First-principles data

r2SCAN molecular dynamics run on amorphous Al2O3 bearing F, in a rearranged configuration, recoil ejection of AlF from the surface, 18.28 eV center-of-mass recoil of AlF along the outward normal, with its Al atom 1.40 Å below the highest atom and 3 Al-O bonds to the substrate, cell area 1.11 nm², T = 0 K, one trajectory (remark: a learned potential made the glass) finished: kinetic energy of the AlF along the normal (at 6.18 fs) = 16.69 eV, kinetic energy of the AlF along the normal (at 12.52 fs) = 13.50 eV, kinetic energy of the AlF along the normal (at 19.33 fs) = 10.15 eV, kinetic energy of the AlF along the normal (at 28.59 fs) = 6.77 eV, kinetic energy of the AlF along the normal (at 38.4 fs) = 5.10 eV, kinetic energy of the AlF along the normal (at 49.38 fs) = 4.03 eV